Calculated properties

amorphous Se-Te-As (44 at.% Te and 6 at.% As, balance Se) / r2SCAN+rVV10 (remark: a learned potential made the glass) / gravimetric density 5.091 g cm⁻³ / tensile modulus 17.0 GPa / average number of nearest neighbors per atom 2.19 / average bond length d$_{avg}$ 2.587 angstrom / energy of formation from the elements 0.0849 eV/atom
amorphous Se-P (14 at.% P, balance Se) / r2SCAN with HSE06's shift (remark: a learned potential made the glass) / n (λ = 1550 nm) 2.770
amorphous Te-S-P-Ge (35 at.% S, 15 at.% P and 5 at.% Ge, balance Te) / r2SCAN+rVV10 (remark: a learned potential made the glass) / gravimetric density 4.163 g cm⁻³ / tensile modulus 17.2 GPa / average number of nearest neighbors per atom 2.33 / average bond length d$_{avg}$ 2.442 angstrom / energy of formation from the elements -0.0126 eV/atom
amorphous Si$_{34.6}$Al$_{5.2}$O$_{27.1}$N$_{33.2}$ / r2SCAN+rVV10 (remark: a learned potential made the glass) / gravimetric density 2.825 g cm⁻³ / tensile modulus 171 GPa / cation coordination number (mean) 4.01 / average bond length d$_{avg}$ 1.717 angstrom / energy of formation from the elements -1.84 eV/atom
amorphous silicon boron phosphorus aluminum oxide (Si$_{0.5}$B$_{0.22}$P$_{0.21}$Al$_{0.07}$O$_{1.96}$) / r2SCAN+rVV10 (remark: a learned potential made the glass) / gravimetric density 2.282 g cm⁻³ / tensile modulus 57.6 GPa / cation coordination number (mean) 3.84 / average bond length d$_{avg}$ 1.565 angstrom / energy of formation from the elements -2.73 eV/atom
amorphous Te-As-Se-Sb (25 at.% As, 25 at.% Se and 15 at.% Sb, balance Te) / r2SCAN with HSE06's shift (remark: a learned potential made the glass) / n (λ = 1550 nm) 3.889
amorphous silicon boron oxide (Si$_{0.7}$B$_{0.3}$O$_{1.85}$) / r2SCAN (remark: a learned potential made the glass) / total dielectric constant (electronic + ionic) 3.69
amorphous aluminum yttrium silicon oxide (Al$_{0.57}$Y$_{0.36}$Si$_{0.07}$O$_{1.535}$) / r2SCAN (remark: a learned potential made the glass) / calculated gap with tail states 4.32 eV